First-principles data

According to HSE06, CsK₂BiF₆ in Pmmm, orthorhombic has a cell volume per atom of 19.7 Å^3/atom.
At the r²SCAN level, Ac₂Th₂O₆Te in P4/nmm, tetragonal shows a cell volume per atom of 18.9 Å^3/atom.